[HSE06+BSE] Li2CdGeS4 (Fmm2): n(589 nm) with excitonic effects = 2.472